First-principles data

W3Mo2N5 (space group Cm), -0.5% biaxial strain in the (100) plane by r²SCAN → average volume per atom 10.1 Å3/atom
AgCu4NiSn2 (space group R3m), at 2 GPa by PBEsol → average volume per atom 14.2 Å3/atom
Mg3 Se1 Te2 (space group Imm2), (010) in-plane biaxial strain of +2.25% by CHGNet 0.3.0 (machine-learned potential) (remark: without LO-TO splitting) → highest phonon wavenumber at q = 0 (without LO–TO splitting) 223 cm^-1
As1 B2 N1 (space group Cmm2) by r²SCAN+D3(BJ) → E_f 0.01 eV/atom
Cd1 Hg4 Te5 (space group Imm2) by r²SCAN → lattice parameter a 4.658 Å, cell parameter along the b axis 23.25 Å, unit-cell parameter c 6.561 Å, density ρ 7.258 g/cc, average nearest-neighbor distance ⟨d_NN⟩ 2.844 Å
B2 N1 P1, 2D slab by WC → calculated lowest direct band-gap energy E_dir 1.827 eV
TaSe2, sheet by PBE → workfunction 4.64 eV
S6 Se1 Sn2 Ta1 Te1 V1 (space group P3m1), (0001) in-plane biaxial strain of +0.8% by HSEsol → total magnetic moment per atom 0.13 Bohr magnetons per atom
Be2 Cd1 O4 Zn1 (space group Pm), -1.5% uniaxial strain parallel to [100] by PBEsol (remark: doubtful) → hole effective mass m_h* harmonically averaged over directions 1.030 m_0
Ge3 N8 Si3 (space group Cc) by PBE → average electron effective mass 0.37 m_0
Ge3 Sn1 (space group Cm) by PBE → density ρ 5.194 g/cc, average nearest-neighbor distance ⟨d_NN⟩ 2.540 Å, lattice parameter a 14.02 Å, cell parameter along the b axis 4.242 Å, unit-cell parameter c 12.00 Å, conventional unit cell angle β 115.2 deg
Mg2CdZn3O6 (space group P3m1) by PBE+D3 → calculated lowest direct band-gap energy E_dir 1.211 eV
Ge1 O4 Si1 (space group P2) by PBEsol → lowest optical phonon frequency at Γ (imaginary shown as negative) 62.11 cm^-1, average high-frequency dielectric constant 2.816, n_∞ (orientational average) 1.678
In2 P2 Sr1 (space group P6_3/mmc) by GW (G0W0 from PBE) → calculated energy band gap 0.87 eV
As2 Ca4 Se1 (space group P-6m2) by r²SCAN → average volume per atom 37.0 Å3/atom
Cd1 Hg2 Te3 (space group C2), +2.4% (001) biaxial strain, out-of-plane dimension fixed by PBE → total energy per atom referenced to zero strain 3.238 meV per atom, average of the two in-plane principal stresses (tension taken as positive) 0.672 GPa
Hg1 Mn1 Se2 (space group Cm), +3% uniaxial strain parallel to [001] by PBE0 → maximum local spin moment 4.395 Bohr magnetons
Hf2 Pt1 S8 Sn1 (space group P2/m), -2.4% uniaxial strain parallel to [100] by PBE+D3(BJ) → maximum distance from Hf to its first-shell neighbors 2.543 Å, average strain perpendicular to the loading direction 0.561 %
Al3 C4 Zr2 (space group P6_3/mmc), +4.5% shear deformation between [0001] and [11-20] by TPSS → calculated energy band gap 0.00 eV
Al1 As1 Ge1 Se1 (space group P4/mmm) by r²SCAN → E_f -0.21 eV/atom
B2 RbBr, +0.75% uniaxial strain parallel to [110] by PBE (remark: doubtful) → hole effective mass m_h* harmonically averaged over directions 1.298 m_0
Nb1 Pt1 S4 (space group P2/m) by rev-vdW-DF2 → average DOS within approximately ±0.2 eV of the Fermi level 0.599 states/eV per atom
Cd1 Ga1 In1 O4 (space group R3m) by PBEsol → density ρ 6.736 g/cc, average nearest-neighbor distance ⟨d_NN⟩ 2.037 Å, lattice parameter a 3.375 Å, unit-cell parameter c 27.07 Å, average distance from the Cd site to its 4 nearest neighbors 2.155 Å
Al2 Fe2 Mg1 O6 (space group Pnnm) by PBE+U → total magnetic moment per atom 0.00 Bohr magnetons per atom